Calculated properties

We ran DFT (PBEsol) on In2CdO4 (R3m) and found that its stiffness matrix element C33 is 213.1 GPa, its stiffness matrix element C44 is 37.31 GPa, its Poisson's ratio (Voigt–Reuss–Hill average) is 0.359, its vL (polycrystal) is 5.360 km/s, its shear sound speed (polycrystalline) is 2.510 km/s and its Debye temperature from elastic constants is 350.3 K.
When CdGeCl6 (R-3) is calculated with DFT (PBEsol), the stiffness matrix element C33 is 67.27 GPa, the stiffness matrix element C44 is 19.18 GPa, the Poisson's ratio (Voigt–Reuss–Hill average) is 0.270, the vL (polycrystal) is 3.758 km/s, the shear sound speed (polycrystalline) is 2.111 km/s and the Debye temperature from elastic constants is 247.2 K.
We ran DFT (r2SCAN) on ZrMgN2 (P3m1) and found that its stiffness matrix element C33 is 353.1 GPa, its stiffness matrix element C44 is 36.89 GPa, its Poisson's ratio (Voigt–Reuss–Hill average) is 0.316, its vL (polycrystal) is 7.663 km/s, its shear sound speed (polycrystalline) is 3.977 km/s and its Debye temperature from elastic constants is 567.9 K.
We ran hybrid DFT (HSE06) on In2O6BrCl (R3m) and found that its stiffness matrix element C33 is 8.84 GPa, its stiffness matrix element C44 is 3.00 GPa, its Poisson's ratio (Voigt–Reuss–Hill average) is 0.308, its vL (polycrystal) is 2.151 km/s, its shear sound speed (polycrystalline) is 1.133 km/s and its Debye temperature from elastic constants is 140.0 K.
When Cu3Pd5 (P4/mmm) (using the Au5Cu3 cell parameters) is calculated with DFT (r2SCAN), the stiffness matrix element C33 is 106.8 GPa, the stiffness matrix element C44 is 52.08 GPa, the Poisson's ratio (Voigt–Reuss–Hill average) is 0.331, the vL (polycrystal) is 3.719 km/s, the shear sound speed (polycrystalline) is 1.867 km/s and the Debye temperature from elastic constants is 251.1 K.
When ordered Hf0.2Ti0.8N (I4/mmm) is calculated with DFT (PBEsol), the stiffness matrix element C33 is 590.4 GPa, the stiffness matrix element C44 is 157.3 GPa, the Poisson's ratio (Voigt–Reuss–Hill average) is 0.233, the vL (polycrystal) is 8.509 km/s, the shear sound speed (polycrystalline) is 5.023 km/s and the Debye temperature from elastic constants is 774.2 K.
When CAtN (R3m) is calculated with rVV10, the stiffness matrix element C33 is 212.3 GPa, the stiffness matrix element C44 is 3.29 GPa and the Poisson's ratio (Voigt–Reuss–Hill average) is 0.260.
When BaPt3Cu2 (P6/mmm) is calculated with hybrid DFT (HSE06), the stiffness matrix element C33 is 229.7 GPa, the stiffness matrix element C44 is 54.86 GPa, the Poisson's ratio (Voigt–Reuss–Hill average) is 0.294, the vL (polycrystal) is 4.038 km/s, the shear sound speed (polycrystalline) is 2.180 km/s and the Debye temperature from elastic constants is 275.7 K.
When La2Ni2SnSiAs2 (P4mm) is calculated with DFT (r2SCAN), the stiffness matrix element C33 is 109.9 GPa, the stiffness matrix element C44 is 17.18 GPa, the Poisson's ratio (Voigt–Reuss–Hill average) is 0.323, the vL (polycrystal) is 4.197 km/s, the shear sound speed (polycrystalline) is 2.147 km/s and the Debye temperature from elastic constants is 256.7 K.
We ran DFT (r2SCAN) on Fe5ZrSc4 (P4/mmm) (under an applied pressure of 6 GPa) and found that its stiffness matrix element C33 is 210.7 GPa, its stiffness matrix element C44 is 48.51 GPa, its largest local magnetic moment (spin contribution) is 2.314 Bohr magnetons, its Poisson's ratio (Voigt–Reuss–Hill average) is 0.307, its vL (polycrystal) is 5.562 km/s and its shear sound speed (polycrystalline) is 2.934 km/s.
We ran DFT (r2SCAN) on In2CN2O2 (P-3m1) and found that its stiffness matrix element C33 is 231.7 GPa, its stiffness matrix element C44 is 12.77 GPa, its Poisson's ratio (Voigt–Reuss–Hill average) is 0.431, its vL (polycrystal) is 5.551 km/s, its shear sound speed (polycrystalline) is 1.931 km/s and its Debye temperature from elastic constants is 281.3 K.
When ScLaO (P4/nmm) is calculated with DFT (PBEsol), the stiffness matrix element C33 is 82.48 GPa, the stiffness matrix element C44 is 11.79 GPa, the Poisson's ratio (Voigt–Reuss–Hill average) is 0.329, the vL (polycrystal) is 4.210 km/s, the shear sound speed (polycrystalline) is 2.126 km/s and the Debye temperature from elastic constants is 244.2 K.
When HfTiN (P4/nmm) is calculated with DFT (PBEsol), the stiffness matrix element C33 is 288.6 GPa, the stiffness matrix element C44 is 121.5 GPa, the Poisson's ratio (Voigt–Reuss–Hill average) is 0.254, the vL (polycrystal) is 6.003 km/s, the shear sound speed (polycrystalline) is 3.448 km/s and the Debye temperature from elastic constants is 479.9 K.
When CsRbPdC2 (P3m1) is calculated with DFT (r2SCAN), the stiffness matrix element C33 is 215.4 GPa, the stiffness matrix element C44 is 4.33 GPa and the Poisson's ratio (Voigt–Reuss–Hill average) is 0.329.
When PdBa2S (R-3m) (using the Ba2PdSe cell parameters) is calculated with DFT (r2SCAN), the stiffness matrix element C33 is 52.22 GPa, the stiffness matrix element C44 is 20.00 GPa, the Poisson's ratio (Voigt–Reuss–Hill average) is 0.243, the vL (polycrystal) is 3.321 km/s, the shear sound speed (polycrystalline) is 1.935 km/s and the Debye temperature from elastic constants is 194.2 K.
When PtCo4Ti3 (R-3m) is calculated with DFT (PBEsol), the stiffness matrix element C33 is 340.1 GPa, the stiffness matrix element C44 is 58.87 GPa, the Poisson's ratio (Voigt–Reuss–Hill average) is 0.361, the vL (polycrystal) is 5.669 km/s, the shear sound speed (polycrystalline) is 2.644 km/s and the Debye temperature from elastic constants is 382.8 K.
When MoV2Si2 (P4/mbm) is calculated with DFT (r2SCAN), the stiffness matrix element C33 is 298.9 GPa, the stiffness matrix element C44 is 139.6 GPa, the Poisson's ratio (Voigt–Reuss–Hill average) is 0.252, the vL (polycrystal) is 7.793 km/s, the shear sound speed (polycrystalline) is 4.486 km/s and the Debye temperature from elastic constants is 624.3 K.
We ran DFT (r2SCAN) on W5SiN6 (P3m1) and found that its stiffness matrix element C33 is 603.4 GPa, its stiffness matrix element C44 is 71.69 GPa, its Poisson's ratio (Voigt–Reuss–Hill average) is 0.381, its vL (polycrystal) is 5.736 km/s, its shear sound speed (polycrystalline) is 2.515 km/s and its Debye temperature from elastic constants is 377.4 K.
We ran hybrid DFT (HSE06) on AuYSi (P63/mmc) (using the YCuSi cell parameters) and found that its stiffness matrix element C33 is 168.2 GPa, its stiffness matrix element C44 is 76.67 GPa, its Poisson's ratio (Voigt–Reuss–Hill average) is 0.284, its vL (polycrystal) is 5.310 km/s, its shear sound speed (polycrystalline) is 2.918 km/s and its Debye temperature from elastic constants is 365.1 K.
We ran HSE06+D3 on SbSeI (P63mc) and found that its stiffness matrix element C33 is 18.52 GPa, its stiffness matrix element C44 is 4.46 GPa and its Poisson's ratio (Voigt–Reuss–Hill average) is 0.282.
We ran DFT (PBEsol) on Ga2Cu2La (P4/nmm) and found that its stiffness matrix element C33 is 117.2 GPa, its stiffness matrix element C44 is 36.57 GPa, its Poisson's ratio (Voigt–Reuss–Hill average) is 0.344, its vL (polycrystal) is 4.324 km/s, its shear sound speed (polycrystalline) is 2.111 km/s and its Debye temperature from elastic constants is 270.3 K.
We ran hybrid DFT (HSE06) on BeCaSbH (P3m1) and found that its stiffness matrix element C33 is 86.60 GPa, its stiffness matrix element C44 is 38.01 GPa, its Poisson's ratio (Voigt–Reuss–Hill average) is 0.195, its vL (polycrystal) is 5.217 km/s, its shear sound speed (polycrystalline) is 3.212 km/s and its Debye temperature from elastic constants is 408.2 K.
We ran DFT (r2SCAN) on AgNb8 (I4/mmm) and found that its stiffness matrix element C33 is 246.1 GPa, its stiffness matrix element C44 is 41.89 GPa, its Poisson's ratio (Voigt–Reuss–Hill average) is 0.397, its vL (polycrystal) is 5.023 km/s, its shear sound speed (polycrystalline) is 2.076 km/s and its Debye temperature from elastic constants is 267.0 K.
We ran r2SCAN+D3(BJ) on C5N4 (R3c) and found that its stiffness matrix element C33 is 33.55 GPa, its stiffness matrix element C44 is 7.15 GPa and its Poisson's ratio (Voigt–Reuss–Hill average) is 0.153.